Simulation summary

When the L11 CuNi (0001) surface is calculated with RPBE (remark: relaxed again to a volume 9% larger than its try's), the E_ads(N) from RPBE is -0.11 eV. We ran HSEsol on GaZn8TaSi6Sb16 in I-4, #82 (spin polarisation off) and found that its enthalpy of formation is 0.03 eV per atom. We ran DFT-HSE06 on GaInZn3O6 in R3m, #160 and found that its enthalpy of formation is -1.66 eV per atom. When In2Cu9Gd in P4/mbm, #127 is calculated with DFT-r2SCAN, the shear modulus of elasticity is 42 GPa and the E is 113 GPa. When CoV2Ti2 in I4/mmm, #139 is calculated with DFT-r2SCAN (remark: the magnetic order is undecided), the maximum local magnetic moment is 1.19 μ_B, the magnetic polarization J is 0.00 T, the spin polarization ratio at the Fermi energy (absolute value) is 0.00 % and the energy change from FM to the most stable non-FM ordering is -3 meV per magnetic atom. We ran learned potential, on a structure that it relaxed and DFT didn't on the Mo3W2 (001) surface in I4/mmm, #139 and found that its ML-potential ΔE_ads(CO) on the ML-relaxed, not DFT-relaxed, structure is -2.41 eV. We ran DFT-r2SCAN on the ZnPtBa (001) surface in Pnma, #62 and found that its E_vac − EF is 2.02 eV. We ran DFT-r2SCAN on Nb2Ba3O7 in I4/mmm, #139 and found that its {001} Wulff area fraction is 50.1 %. When Sr16Al24SbO48Se3 in F-43m is calculated with DFT-r2SCAN, the volume per atom is 17.7 Å^3/atom. We ran DFT-r2SCAN on the (02-21) surface of Mg2OsCu3 in R-3m and found that its specific surface energy is 1.62 J m-2. We ran DFT-r2SCAN on Lu2Ru2O7 in Fd-3m (remark: the magnetic order is undecided) and found that its maximum local magnetic moment is 1.18 μ_B and its magnetic polarization J is 0.00 T. We ran DFT-HSE06 on InHgCuTe3 in Cc, #9 (carriers: holes) and found that its smallest eigenvalue of the HSE06 hole effective mass tensor is 0.25 mₑ, its largest eigenvalue of the HSE06 hole effective mass tensor is 0.62 mₑ, its assured DOS mass md* for holes from HSE06 is 0.38 mₑ, its hole Fermi surface complexity factor (HSE06) is 1.0, its assured Nv*K* for holes (HSE06) is 1.0 and its smallest HSE06-calculated vertical energy distance from the hole band to the next band near the VB edge is 0.05 eV.